Calculated properties

| Formula | System | Method | Remark | Log10 of the uptake rate on Mo(110) over that on chlorinated cristobalite (250 °C) |
|---|---|---|---|---|
| bare Mo(110) versus α-cristobalite SiO2(101) with 4.9 Cl per nm² | initial uptake of MoCl5 with no inhibitor, precursor pressure of 10 Pa | transition-state theory on r2SCAN+rVV10 (no better than guessing on published processes) | this method missed its lab check on sticking probabilities; first steps on ideal surfaces, not a film's selectivity; this approach missed its lab check on selectivity; uptake on Mo(110) may be too high | 15.9 |